{"compound": "Sn1 Ta6 Ti1", "space_group": "Amm2", "method": "r²SCAN", "plasma frequency ωp [eV]": 4.12, "Fermi velocity vF (rms) [×10⁵ m/s]": 3.48, "ρ0λ product [×10⁻¹⁶ Ω m²]": 11.3, "plasma frequency along the direction where it is lowest [eV]": 3.43, "highest plasma frequency ωp in any direction [eV]": 5.17, "resistivity–mean free path product along the best axis [×10⁻¹⁶ Ω m²]": 7.28}
{"compound": "Au1 Cu6 Si1", "space_group": "P-6m2", "method": "r²SCAN", "plasma frequency ωp [eV]": 5.92, "Fermi velocity vF (rms) [×10⁵ m/s]": 7.56, "ρ0λ product [×10⁻¹⁶ Ω m²]": 11.6, "plasma frequency along the direction where it is lowest [eV]": 5.28, "highest plasma frequency ωp in any direction [eV]": 7.02, "resistivity–mean free path product along the best axis [×10⁻¹⁶ Ω m²]": 8.15}
{"compound": "Mn1 Pd6 Sb2", "space_group": "C2/m", "method": "r²SCAN", "plasma frequency ωp [eV]": 4.43, "Fermi velocity vF (rms) [×10⁵ m/s]": 5.51, "ρ0λ product [×10⁻¹⁶ Ω m²]": 14.4, "plasma frequency along the direction where it is lowest [eV]": 3.59, "highest plasma frequency ωp in any direction [eV]": 5.30, "resistivity–mean free path product along the best axis [×10⁻¹⁶ Ω m²]": 10.3}
{"compound": "Cu1 Ir1 Mg4", "space_group": "I422", "method": "r²SCAN", "plasma frequency ωp [eV]": 2.63, "Fermi velocity vF (rms) [×10⁵ m/s]": 5.11, "ρ0λ product [×10⁻¹⁶ Ω m²]": 39.0, "plasma frequency along the direction where it is lowest [eV]": 2.61, "highest plasma frequency ωp in any direction [eV]": 2.67, "resistivity–mean free path product along the best axis [×10⁻¹⁶ Ω m²]": 37.8}
{"compound": "Ga2 Sr3 Zn4", "space_group": "C2/m", "method": "r²SCAN", "plasma frequency ωp [eV]": 3.48, "Fermi velocity vF (rms) [×10⁵ m/s]": 4.84, "ρ0λ product [×10⁻¹⁶ Ω m²]": 21.5, "plasma frequency along the direction where it is lowest [eV]": 2.60, "highest plasma frequency ωp in any direction [eV]": 4.27, "resistivity–mean free path product along the best axis [×10⁻¹⁶ Ω m²]": 15.9}
{"compound": "Ca5 Pd4 Zn1", "space_group": "P4/mmm", "method": "r²SCAN", "plasma frequency ωp [eV]": 4.50, "Fermi velocity vF (rms) [×10⁵ m/s]": 8.30, "ρ0λ product [×10⁻¹⁶ Ω m²]": 21.7, "plasma frequency along the direction where it is lowest [eV]": 3.92, "highest plasma frequency ωp in any direction [eV]": 4.77, "resistivity–mean free path product along the best axis [×10⁻¹⁶ Ω m²]": 19.2}
{"compound": "Mg1 Rh2 Y6", "space_group": "Immm", "method": "r²SCAN", "plasma frequency ωp [eV]": 1.57, "Fermi velocity vF (rms) [×10⁵ m/s]": 1.57, "ρ0λ product [×10⁻¹⁶ Ω m²]": 34.7, "plasma frequency along the direction where it is lowest [eV]": 1.16, "highest plasma frequency ωp in any direction [eV]": 1.98, "resistivity–mean free path product along the best axis [×10⁻¹⁶ Ω m²]": 22.9}
{"compound": "Pd1 Rh2 Ru1", "space_group": "R-3m", "method": "r²SCAN", "plasma frequency ωp [eV]": 7.64, "Fermi velocity vF (rms) [×10⁵ m/s]": 5.81, "ρ0λ product [×10⁻¹⁶ Ω m²]": 5.11, "plasma frequency along the direction where it is lowest [eV]": 6.01, "highest plasma frequency ωp in any direction [eV]": 8.33, "resistivity–mean free path product along the best axis [×10⁻¹⁶ Ω m²]": 4.21}
{"compound": "Sc1 Zn4 Zr5", "space_group": "P4/mmm", "method": "r²SCAN", "plasma frequency ωp [eV]": 2.13, "Fermi velocity vF (rms) [×10⁵ m/s]": 2.84, "ρ0λ product [×10⁻¹⁶ Ω m²]": 33.4, "plasma frequency along the direction where it is lowest [eV]": 1.35, "highest plasma frequency ωp in any direction [eV]": 2.43, "resistivity–mean free path product along the best axis [×10⁻¹⁶ Ω m²]": 26.7}
{"compound": "Ag1 Al3 Ca3", "space_group": "C2/m", "method": "r²SCAN", "plasma frequency ωp [eV]": 3.15, "Fermi velocity vF (rms) [×10⁵ m/s]": 3.90, "ρ0λ product [×10⁻¹⁶ Ω m²]": 20.8, "plasma frequency along the direction where it is lowest [eV]": 2.47, "highest plasma frequency ωp in any direction [eV]": 3.73, "resistivity–mean free path product along the best axis [×10⁻¹⁶ Ω m²]": 15.8}
{"compound": "Al6 Ga1 Zn5", "space_group": "C2/m", "method": "r²SCAN", "plasma frequency ωp [eV]": 10.08, "Fermi velocity vF (rms) [×10⁵ m/s]": 13.6, "ρ0λ product [×10⁻¹⁶ Ω m²]": 6.98, "plasma frequency along the direction where it is lowest [eV]": 9.99, "highest plasma frequency ωp in any direction [eV]": 10.23, "resistivity–mean free path product along the best axis [×10⁻¹⁶ Ω m²]": 6.80}
{"compound": "Ca2Cu6Ge5", "space_group": "I4/mmm", "method": "r²SCAN", "plasma frequency ωp [eV]": 5.26, "Fermi velocity vF (rms) [×10⁵ m/s]": 7.29, "ρ0λ product [×10⁻¹⁶ Ω m²]": 13.6, "plasma frequency along the direction where it is lowest [eV]": 4.41, "highest plasma frequency ωp in any direction [eV]": 5.63, "resistivity–mean free path product along the best axis [×10⁻¹⁶ Ω m²]": 11.9}